Computed values

Formula & System & Method & Remark & Result \\
\hline
bare α-Al2O3 (0001) substrate & Ti atom (bonded to 4 O, and to 3 O of the surface) of intact adsorbed Ti(OMe)4, coverage 0.73 × 10¹⁴ cm⁻² & r2SCAN ΔSCF on r2SCAN+rVV10 geometries & not checked against measurements; less sure for a transition metal in a compound & initial-state part of the Ti 2p3/2 shift (relative to Ti bonded to 4 O in gaseous Ti(OMe)4) 2.53 eV \\
Si(100)-(2×1), with one OH and one H on each dimer, and every OH on the same side of the row & Ti atom (bonded to 4 O, and to O of the surface) of intact adsorbed Ti(OMe)4, coverage 0.85 per nm² & r2SCAN ΔSCF on r2SCAN+rVV10 geometries & not checked against measurements; the surface is metastable, as it has a lower form; at best metastable, as a reacted form is lower; less sure for a transition metal in a compound & initial-state part of the Ti 2p3/2 shift (relative to Ti bonded to 4 O in gaseous Ti(OMe)4) 0.50 eV \\
bare (110)-oriented surface of rutile-structured TiO2 & surface Ti atom (bonded to 5 O, and to O of the adsorbate; 1.3 Å below the adsorbate-free surface's top heavy atom; one of 2 alike) beside reacted hexafluoroacetylacetone (enol) (split into C5HF6O2 (on Ti) and H (on O)), coverage 0.87 × 10¹⁴ cm⁻² & r2SCAN ΔSCF on r2SCAN+rVV10 geometries & its lab check passed, but had no case like this; other products may be lower; less sure for a transition metal in a compound & Ti 2p3/2 CLS in the initial-state approximation, relative to the substrate peak 0.24 eV \\